Simulation summary

[HISS] interstitial H near the interface of orthorhombic HfO2(100) on amorphous SiO2, 0.7 Å into the amorphous SiO2 from interface 1, bonded to 1 O at charge +1, bonded to 1 Si at charge -1 (remark: one site in one model; shallow levels aren't counted): equilibrium defect charge state for EF at the orthorhombic HfO₂ VBM = 1 e, stable charge q for EF at the CBM of orthorhombic HfO₂ = -1 e